formula	space group	case	functional	result
wurtzite BeO	P63mc	interstitial Cr	hybrid DFT (HSE06)	nearest-neighbor Cr-O distance (charge state +3) 1.88 Å; nearest-neighbor Cr-O distance (charge state +2) 1.91 Å; nearest-neighbor Cr-O distance (charge state +1) 1.97 Å; nearest-neighbor Cr-Be distance (charge state -3) 1.79 Å; nearest-neighbor Cr-Be distance (charge state -4) 2.01 Å
PbZrO<sub>3</sub>	#55	chromium-on-zirconium substitution	DFT (r2SCAN)	nearest-neighbor Cr-O distance (charge state +2) 1.67 Å; Cr dopant offset from the lattice site at q = +2 0.24 Å; nearest-neighbor Cr-O distance (charge state +1) 1.65 Å; Cr dopant offset from the lattice site at q = +1 0.20 Å; nearest-neighbor Cr-O distance (charge state -1) 2.01 Å; Cr dopant offset from the lattice site at q = -1 0.05 Å